Computed values

An O atom (bonded to 2 In, 1 Ga and 1 Zn; 2.86 Å from the defect) at an O vacancy holding two H (charge 0; as two H on metals; the missing O was bonded to 3 In and 1 Ga; nearest metals Ga at 1.7 Å, In at 2.1 Å, In at 2.3 Å, In at 2.6 Å and Zn at 3.4 Å) in amorphous-phase InGaZnO4 was studied in LAK on r2SCAN geometries (remark: such values missed their lab check; a learned potential made the glass; the sign means little, as η is near 1), where its C_Q(¹⁷O) equals 1.95 MHz.